Simulation summary

Sr<sub>5</sub>Pt<sub>19</sub> intermetallic [R-3m]
functional: r²SCAN
mean Bader basin volume (Sr): 16.8 Å³
mean Bader basin volume (Pt): 19.6 Å³